Simulation summary

formula, case, functional, theoretical VBM–CBM gap [eV]
CaSn2, "(10-10)-oriented film, about 12 Å thick, with Ge for the outermost Sn", DFT-HSE06, 0.0